At the TASK on r²SCAN+rVV10 geometries level, HfS2 (P-3m1) with 11.1% of the Hf sites occupied by V (1.7×10²¹ cm⁻³) (bulk layered crystal, periodic array of neutral dopants, at the undoped r2SCAN+rVV10 lattice, no spin-orbit coupling) (remark: not checked against measurements) shows a proportion of the CBM wavefunction residing on V of 38 % and a spin splitting at the bottom of the conduction band (E_minority − E_majority) of -0.340 eV.